Calculated properties

formula; space group; functional; intraband plasma frequency [eV]; Fermi-surface rms average of vF [×10⁵ m/s]; figure of merit ρ0λ [×10⁻¹⁶ Ω m²]; lowest Drude plasma frequency [eV]; ħω_p (max) [eV]; ρ0λ along the best axis [×10⁻¹⁶ Ω m²]
monoclinic lanthanum iron tin carbide La2Fe2Sn2C; C2/m, No. 12; r²SCAN; 0.84; 2.06; 173; 0.68; 0.98; 138
tetragonal Pt6CuGa intermetallic; P4/mmm, No. 123; r²SCAN; 5.71; 4.19; 7.09; 5.68; 5.76; 6.97
monoclinic Ir3Zn7 intermetallic; C2/m, No. 12; r²SCAN; 4.86; 6.85; 15.3; 3.85; 5.50; 12.2
orthorhombic sodium silicide NaSi6; Cmcm, No. 63; r²SCAN; 4.02; 6.77; 23.1; 2.11; 5.94; 12.7
tetragonal iron cobalt aluminum boride Fe2Co5AlB2; P4/mbm, No. 127; r²SCAN; 2.76; 3.13; 22.3; 2.51; 3.20; 16.1
Hf2Ni2Sn; P42/mnm; r²SCAN; 2.40; 2.88; 27.8; 2.17; 2.81; 20.1
monoclinic strontium gold phosphide Sr6Au3P; P2_1/c, No. 14; r²SCAN; 1.12; 1.80; 78.1; 1.02; 1.19; 71.6
orthorhombic LaPt intermetallic; Cmcm, No. 63; r²SCAN; 5.25; 6.05; 11.3; 4.36; 6.07; 8.53